First-principles data

* Ta at the Σ9 symmetric tilt GB in fcc Ir with boundary plane (221) and tilt axis [1-10], substituting for Ir, 1.13 solute atoms per nm²: r2SCAN nearest-neighbour Ta–Ir spacing (minimum) 2.66 angstrom, Bader charge qB of the Ta impurity 1.79 e, dilation normal to the GB plane relative to the clean GB 0.01 angstrom